First-principles data

Compound & Space group & Theory & Mean atomic volume [Å³ per atom] \\
\hline
CrTl & Fd-3m & mBEEF & 21.3 \\